Calculated properties

Calculations on a substrate-free HfO2 film 8 cation layers thick, cut parallel to the (101) plane of the tetragonal P42/nmc crystal (orientation given for a 3.6 × 3.6 × 5.2 Å bulk cell, each surface carrying 4 adsorbed H2O per 45 Å²) with r2SCAN+rVV10 (remark: not checked against measurements; it may have no barrier to the lower form; only metastable) yield a surface stress σ_s parallel to the 7.13 Å side of the cell (+ tensile, − compressive) of -1.45 N/m, a tension-positive surface stress at right angles to the cell's 7.13 Å side of 1.16 N/m and a shear surface stress abs(f_12) (axis 1 along the 7.13 Å lattice vector) of 0.01 N/m.